Calculated properties

compound	system	functional	remark	result
In-Ga-Zn oxide (amorphous, 1:2:1 metal atomic ratio)	O atom (neighbours Ga at 1.86 Å (which has 3 O), Ga at 1.89 Å (5 O), Zn at 1.93 Å (4 O); 2.48 Å from the defect) at an O vacancy (charge 0; the missing O was bonded to 2 Ga and 1 Zn; nearest metals Ga at 1.5 Å, Ga at 1.6 Å, Zn at 2.1 Å, Zn at 3.4 Å and Ga at 3.5 Å)	r²SCAN ΔSCF	not checked against measurements; a learned potential made the glass	O 1s core-level shift (CLS) from the mean O binding energy in the pristine film -0.10 eV
TiN(001)/amorphous HfO₂/TiN(001) with an excess of 5.2 O atoms nm⁻²	O atom (bonded to 3 Hf at 2.08 to 2.21 Å; 2.0 Å from the defect's centre; 5.0 Å into the amorphous HfO2 from the electrode's outer plane) at an O vacancy (4.2 Å into the amorphous HfO2 from the electrode's outer plane) in a stack	PBEsol ΔSCF on r²SCAN geometries	atoms' shifts narrowly missed their lab check; one small model of the interface; the stack has a lower, rebuilt form; includes a wider rearrangement of the stack	O 1s BE shift vs. the same atom without the defect -0.15 eV; contribution of initial-state effects to the oxygen 1s XPS shift compared with the same atom without the defect -0.13 eV; O 1s ΔBE, final-state part (with defect minus without, same atom) -0.02 eV
wurtzite BeO	v_{O}-Hᵢ, charge -1, atom: O with 4 Be at 1.58 to 1.70 Å, 2.0 Å from the defect	r²SCAN ΔSCF	such values missed their lab check	O 1s BE shift vs. pristine crystal -1.15 eV; initial-state term of ΔEB(O 1s) (defective minus perfect crystal) -1.04 eV; screening contribution to the O 1s binding-energy shift with respect to the pristine crystal -0.11 eV
In-Ga-Zn oxide (amorphous, 3:2:1 metal atomic ratio)	O atom (neighbours Zn at 1.91 Å (which has 4 O), In at 2.16 Å (5 O), In at 2.24 Å (6 O), In at 2.33 Å (6 O)), defect-free, quenched sample 2	r²SCAN ΔSCF	not checked against measurements; a learned potential made the glass	O 1s core-level shift (CLS) from the mean O binding energy in the pristine film -0.03 eV
low-density amorphous InGaZnO₄ (4.75 g/cm³)	O atom (neighbours Ga at 1.84 Å (which has 3 O), Ga at 1.87 Å (4 O), In at 2.34 Å (5 O); 2.59 Å from the defect) at an O vacancy holding two H (charge 0; as two H on metals; the missing O was bonded to 2 In, 1 Ga and 1 Zn; nearest metals In at 2.0 Å, Ga at 2.3 Å, In at 2.5 Å, Zn at 2.5 Å and Zn at 3.4 Å)	LAK ΔSCF on r²SCAN geometries	not checked against measurements; a learned potential made the glass	O 1s core-level shift (CLS) from the mean O binding energy in the pristine film 0.11 eV
(111)-oriented CoSi₂ with a bare surface ending in the atomic planes Si, Co, Si	O atom (bonded to C, and to Si of the surface; accepting an H bond from O) of intact adsorbed acetylacetone (enol), coverage 0.91 per nm²	PBEsol ΔSCF on r²SCAN+rVV10 geometries	not checked against measurements	core-level O 1s binding-energy shift (relative to O bonded to C in gaseous Hacac, after adding the adsorbate-free surface's work function) -0.73 eV
SiO₂ on (110) silicon	O atom (bonded to 2 Si at 1.58 to 1.80 Å with an angle of 132°; 0.0 Å from the defect's centre; 5.8 Å into the amorphous SiO2 from the interface) at an O dangling bond (backed by one Si) (charge -1; 5.8 Å into the amorphous SiO2 from the interface) in a stack	PBEsol ΔSCF on HSE06 geometries	atoms' shifts narrowly missed their lab check; one small model of the interface; atoms move off their sites	O 1s binding energy shift relative to the average inside the defect-free amorphous SiO₂ -2.38 eV; initial-state term of the O 1s XPS chemical shift, measured from the mean peak position within the amorphous SiO₂ layer of the model without the defect -2.19 eV; screening contribution to the O 1s binding-energy shift with respect to the average inside the a-SiO₂ without the defect -0.19 eV
a-InGaO (In:Ga = 1:2)	O atom (neighbours Ga at 1.83 Å (which has 4 O), Ga at 1.98 Å (4 O), In at 2.08 Å (6 O); 3.77 Å from the defect) at interstitial H (charge -1; as H on metal; nearest metals Ga at 1.8 Å, In at 1.9 Å, In at 2.7 Å, Ga at 2.9 Å and Ga at 3.4 Å)	LAK ΔSCF on r²SCAN geometries	not checked against measurements; a learned potential made the glass; usually not the lowest form at this charge; without the cell's charged background, about 0.2 eV higher per unit of positive charge	O 1s core-level shift (CLS) from the mean O binding energy in the pristine film -0.26 eV
amorphous In-Ga-Zn oxide (In:Ga:Zn = 4:2:3)	O atom (neighbours Zn at 1.89 Å (which has 4 O), Zn at 1.94 Å (4 O), In at 2.02 Å (6 O); 3.25 Å from the defect) at an O vacancy holding one H (charge -1; as H on metal; the missing O was bonded to 2 In and 1 Ga; nearest metals Ga at 1.7 Å, In at 2.1 Å, Zn at 2.7 Å, In at 3.4 Å and Zn at 3.5 Å)	r²SCAN ΔSCF	not checked against measurements; a learned potential made the glass; it may ionize in a larger cell; metals trap two of the electrons, and in HSE06 such forms are almost never as stable as charge +1; includes a lasting rearrangement of the glass; without the cell's charged background, about 0.2 eV higher per unit of positive charge	O 1s core-level shift (CLS) from the mean O binding energy in the pristine film -1.24 eV
amorphous In-Zn oxide (In:Zn = 1:5)	O atom (of a hydroxyl; neighbours Zn at 2.00 Å (which has 3 O), Zn at 2.01 Å (4 O), Zn at 2.02 Å (4 O); H at 1.021 Å; 1.02 Å from the defect) at interstitial H (charge -1; as a hydroxyl; nearest metals Zn at 2.4 Å, Zn at 2.5 Å, Zn at 2.5 Å, Zn at 2.6 Å and Zn at 2.7 Å)	HSE06 ΔSCF on r²SCAN geometries	a learned potential made the glass; metals trap two of the electrons, and in HSE06 such forms are almost never as stable as charge +1; includes a lasting rearrangement of the glass; without the cell's charged background, about 0.2 eV higher per unit of positive charge	O 1s core-level shift (CLS) from the mean O binding energy in the pristine film 0.89 eV
In-Ga-Zn oxide (amorphous, 3:1:1 metal atomic ratio)	O atom (of a hydroxyl; neighbours In at 2.16 Å (which has 5 O), In at 2.27 Å (6 O); H at 0.980 Å; 0.98 Å from the defect) at interstitial H (charge -1; as a hydroxyl; nearest metals In at 2.7 Å, In at 2.7 Å, In at 2.9 Å, In at 3.0 Å and Ga at 3.0 Å)	LAK ΔSCF on r²SCAN geometries	a learned potential made the glass; metals trap two of the electrons, and in HSE06 such forms are almost never as stable as charge +1; without the cell's charged background, about 0.2 eV higher per unit of positive charge	O 1s core-level shift (CLS) from the mean O binding energy in the pristine film 1.36 eV
Ga₂O₃ with an amorphous structure	O atom (neighbours Ga at 1.80 Å (which has 4 O), Ga at 1.82 Å (4 O), Ga at 2.34 Å (4 O); 3.01 Å from the defect) at an O vacancy (charge 0; the missing O was bonded to 3 Ga; nearest metals Ga at 1.1 Å, Ga at 1.7 Å, Ga at 2.6 Å, Ga at 3.1 Å and Ga at 3.5 Å)	r²SCAN ΔSCF	not checked against measurements; a learned potential made the glass	O 1s core-level shift (CLS) from the mean O binding energy in the pristine film -0.66 eV